| compound | case | method | remark | result |
|---|---|---|---|---|
| TiN(100) (clean surface) | reaction [C4H9S]* + Si2Cl6 → Cl* + [C4H9S]Si(SiCl3)Cl2 at a full inhibitor layer of butanethiol (bound by BuSH → C4H9S* + ½ H2; 5.6 per nm²), less one molecule per cell,, in-plane cell area 1.78 nm² | optB88-vdW//r2SCAN+rVV10 | not checked against measurements; other bonds change too; the reference layer relaxed to a lower form | adsorbed-product state energy with respect to the isolated reactants -0.10 eV; reaction energy between isolated reactants and isolated products 0.87 eV |
| clean (0001) surface of ruthenium | reaction Ru(acac)3 → Ru(acac)2* + acac* (Ru(acac)3 = tris(acetylacetonato)ruthenium) at a full inhibitor layer of (dimethylamino)trimethylsilane (bound by SiMe3(NMe2) → SiC5H14N* + ½ H2; 1.9 per nm²), in-plane cell area 1.57 nm² | rev-vdW-DF2//r2SCAN+rVV10 | not checked against measurements; from a constrained structure, not a true saddle; the inhibitors move aside, over an unknown barrier | TS energy relative to separated reactants 3.46 eV; ΔE‡ (from the adsorbed state) 4.30 eV; E_TS(inhibited) − E_TS(uninhibited), each at its best site 6.58 eV |
| clean (111) surface of copper | bis(cyclopentadienyl)dimethylhafnium adsorbed on a full inhibitor layer of pyridine (bound by pyridine → C5H4N* + ½ H2; 4.7 per nm²), less one molecule per cell,, in-plane cell area 1.48 nm² | rev-vdW-DF2//r2SCAN+rVV10 | not checked against measurements | E_ads of the molecule (negative = bound) -0.60 eV |
| a-SiO₂ with an OH site density of 4.1 sites/nm² | reaction O-[C3H9Si]* + SiH2I2 → O-SiH2I* + [C3H9Si]I at a full inhibitor layer of (dimethylamino)trimethylsilane (bound by SiMe3(NMe2) + H* → SiC3H9* + C2H7N; 2.8 per nm²), in-plane cell area 1.45 nm² | r2SCAN+rVV10 | one patch of a glass that a learned potential made; the slab has a lower form | Bader charge of the reacting O atom at the transition state -1.66 e; Bader charge of the reacting I atom at the transition state -0.49 e |
| amorphous HfO2 with 6.7 F per nm² | reaction HfCl4 → HfCl3* + Cl*, 1.19 nm² cell | HSE06-D3(BJ)//r2SCAN+rVV10 | not checked against measurements; one patch of a glass that a learned potential made; the slab has a lower form | adsorbed-product state energy with respect to the isolated reactants -2.06 eV |
| clean (110) surface of tungsten | reaction MoO2Cl2 → MoOCl2* + O* at a full inhibitor layer of butanethiol (bound by BuSH → C4H9S* + ½ H2; 6.1 per nm²), less one molecule per cell,, in-plane cell area 1.48 nm² | r2SCAN+rVV10 | the reference layer relaxed to a lower form | Bader charge of the reacting Mo atom at the transition state 1.18 e; Bader charge of the reacting O atom at the transition state -1.18 e |